DFT results

When W4Se5Te3 (P3m1) (-1.5% [1-100] uniaxial strain) is calculated with PBE+D3(BJ) (remark: doubtful: the gap is so narrow that the bands may be inverted), the m_h* (harmonic average over directions) is 1.276 m_e.

When TaNb3As2Bi2 (Pmm2) (+3% [001] uniaxial strain) is calculated with MACE-MPA-0 (machine-learned potential), the average volume per atom is 20 Å³/atom.

We ran GGA-PBEsol on ScInCu2O4 (P-3m1) and found that its C33 is 352.8 GPa, its C44 is 18.53 GPa, its VRH Poisson's ratio is 0.367, its longitudinal acoustic velocity (polycrystalline average) is 5.988 km/s, its speed of sound (shear waves, polycrystal) is 2.742 km/s and its Debye temperature derived from elastic moduli is 391.2 K.

We ran DFT-LDA on WSnK2F12 (Cmmm) and found that its average volume per atom is 16 Å³/atom.

When Nb3Al3N8 (Pm) is calculated with PET-OMat-S+D3(BJ) (machine-learned potential), the polycrystalline shear modulus in the Voigt-Reuss-Hill approximation is 42.73 GPa, the Young's modulus (Voigt–Reuss–Hill average) is 116.0 GPa, the VRH Poisson's ratio is 0.357, the longitudinal acoustic velocity (polycrystalline average) is 6.805 km/s, the speed of sound (shear waves, polycrystal) is 3.209 km/s and the Debye temperature derived from elastic moduli is 451.8 K.

We ran PET-OMat-S (machine-learned potential) on Ni2Co3Si10 (C2/m) (-3% strain along the [100] axis, no transverse cell relaxation) and found that its strain energy E_s is 9.857 meV/atom and its longitudinal stress in uniaxial tension (+) or compression (−) is -8.614 GPa.

When Ti2SrBaO6 (Pm) (+1.2% equibiaxial strain in (001)) is calculated with GGA-PBEsol, the m_e* is 0.72 m_e.

When SnTiZn2O6 (R3) (+0.5% [0001] uniaxial strain) is calculated with GGA-PBEsol, the average lateral strain is -0.135 %.